Computed values

crystal  system  theory  remark  change in vacuum level on surface modification, aligned to the potential in the slab interior [eV]
bixbyite-type Y2O3(111) with 6.2 HBr per nm² adsorbed on the clean surface  lateral cell area of 1.94 nm²  HSE06//r2SCAN+rVV10  a rebuilt layer, which a real surface needn't reach  1.20